r²SCAN predicts that Ti substituting for Ta in Ta2Nb3Ru5 (space group P2/m) (1 in 6) has a lattice constant a of 6.910 Å, a lattice constant b of 3.075 Å, a lattice constant c of 7.418 Å, a mean distance from the doped site to its 8 nearest neighbours of 2.638 Å and a change in volume per atom of -0.644 %.
PBEsol predicts that a substitutional vanadium impurity at the Si site in Hf$_5$Si$_3$ (space group P6$_3$/mcm, #193) (sublattice concentration 1/12) has a density of states within about 0.4 eV of the Fermi level of 0.591 states/eV per atom.
HISS predicts that Al$_4$Ru$_5$Ti(110) surface (space group P4/mmm, #123) (t$_{film}$ = 4.2 Å) has a density of states within about 0.2 eV of the Fermi level of 0.479 states/eV per atom.
r²SCAN gives CoNi$_9$Pt$_2$ (space group P$\bar{3}$m1, #164) a formation energy of -0.1 eV/atom.
vdW-DF2 predicts that Zn substituting for W (8-fold site) in W2As3 (space group C2/m) (1 in 12) (remark: doubtful: it includes the strain energy of another functional's geometry) has a substitution energy of 0.9 eV.
HSE06 gives the (10-10) surface of Y3PtPd2Sn3 (space group P-62m) (12.9 Å film) (remark: doubtful: it includes the strain energy of another functional's geometry) a surface energy of 1.3 J/m2.
HSE06 gives neutral Vac$_{\mathrm{Ti}}$ (3-fold site) in N$_2$OSnTi$_4$ (space group P$\bar{6}$m2, #187) (32-atom supercell) a density of states within about 0.4 eV of the Fermi level of 0.378 states/eV per atom.
r²SCAN predicts that B$_4$Co$_2$La$_2$Rh$_3$ (space group Fmmm, #69) has a lattice constant a of 5.351 Å, a lattice constant b of 9.962 Å and a lattice constant c of 10.95 Å.